According to r2SCAN, Cd₂Cl₁₂Ir₂KRb (C2) has a shortest distance from Rb to its first shell of neighbours of 3.216 Å and a longest distance from Rb to its first shell of neighbours of 3.230 Å. At the r2SCAN level, BeCu₂PbSe₄ (I4̄2m) shows a density of 6.138 g/cm³, a mean distance to the nearest neighbour of 2.350 Å, a lattice constant a of 5.671 Å, a lattice constant c of 11.09 Å and a mean distance from the Pb site to its 4 nearest neighbours of 2.750 Å. According to Buckingham (force field), fluorite O₂Ti has a bulk modulus of 269 GPa. When O2Ti (phase not stated) is measured, the bulk modulus is 214 GPa. According to r2SCAN, Cr₈Mo (I4/mmm) has a density of states within about 0.2 eV of the Fermi level of 0.603 states/eV per atom. According to PBEsol, Ge₃Hf₂O₉Sn (P4/mmm) (under 1.5 GPa pressure) has a hole mass (harmonic mean over directions) of 1.655 m_e. At the sX-LDA level, NiPdSn₂ (P4mm) shows a density of states within about 0.2 eV of the Fermi level of 0.278 states/eV per atom and a mean Fermi velocity of 9.367 10⁵ m/s. According to PBEsol, TiPt2CoGe2 (P-6m2) has a density of states within about 0.2 eV of the Fermi level of 0.947 states/eV per atom, a spin polarisation near the Fermi level of -9.86 % and a largest spin moment on one atom of 0.510 μB. According to PET-OMAD-S (machine-learned potential), CGe₃Pb₆ (R3m) (remark: without LO-TO splitting) has a highest zone-center phonon frequency of 426 cm⁻¹.